Simulation summary

AuInTe2 (P-4m2)
functional: PBEsol
average volume per atom: 33 Å3/atom